Simulation summary

Task: estimate the rev-vdW-DF2 result for SbAs3O4F4 (P1) (remark: doubtful: it includes the strain energy of another functional's geometry).
Answer: mixing energy relative to AsOF and SbOF in the P21 structure 2.689 meV/atom